According to HSE06, an O vacancy with added H and F near the interface of monoclinic HfO2(001) on amorphous SiO2 (distance to interface 1 = 0.2 Å, in m-HfO2) (remark: one site in one model; a metastable level; includes a wider rearrangement of the stack; this method missed its lab check) has an ε(+2/+1) − E_VBM (monoclinic HfO2) of 4.94 eV, an ε(0/-1) − E_VBM (monoclinic HfO2) of 5.57 eV and an ε(-1/-2) − E_VBM (monoclinic HfO2) of 5.09 eV.